DFT results

r2SCAN+rVV10 predicts that Ca2ZnBi2 [Cmc21] has a first-order pressure coefficient of the electronic gap of -160 meV/GPa, a calculated band gap volume deformation potential of 5.19 eV, a calculated direct band gap deformation potential ∂Eg,dir/∂ln V of 0.61 eV and a bulk modulus of 32.5 GPa.

r2SCAN predicts that CuZnTiP₃O₁₂ [R3c] has a Pugh's ductility index (B/G) of 2.52, a P-wave velocity VP of 7.84 km/s, a transverse sound velocity of 3.99 km/s, an average speed of sound of 4.48 km/s, a Debye temperature (ΘD) of 585 K and a glass limit of κ_lat of 1.7 W/m·K.

r2SCAN predicts that ZrPd3In2 [P-3m1] has a Zr 4d orbital occupancy per atom of 2.8, a mean energy of the filled zirconium 4d states measured from the Fermi level of -2.81 eV, a Pd 4d orbital occupancy per atom of 9.3, a mean energy of the filled palladium 4d states measured from the Fermi level of -3.54 eV, an In 5s orbital occupancy per atom of 1.1 and a mean energy of the filled indium 5s states measured from the Fermi level of -6.57 eV.

r2SCAN predicts that Ga₂Zn₈Ir [C2/m] has a main component Vzz of the EFG tensor at Ga of -8.66 ×10²¹ V/m², a (Vxx − Vyy)/Vzz at the Ga site of 0.64, an absolute value of the nuclear quadrupole coupling constant of gallium of 35.8 MHz and a highest Ga NQR frequency of 19.1 MHz.